* clean (100)-oriented TiN surface, TiBr4 adsorbed on a full inhibitor layer of aniline (bound by aniline → C6H6N* + ½ H2; 4.5 per nm²), less one molecule per cell,, A = 1.78 nm² per cell: r2SCAN+rVV10 closest Br···H contact, Br of the molecule to H of an inhibitor 3.07 Å, z(Ti, precursor) − z(top heavy atom, undisturbed layer) 2.0 Å, net Bader charge of the adsorbed molecule -0.28 e